Simulation summary

Formula & Space group & Theory & Exfoliation energy [meV/Å²] \\
\hline
CrAgP$_{2}$Se$_{6}$ & #5 & r2SCAN+rVV10 & 16.6 \\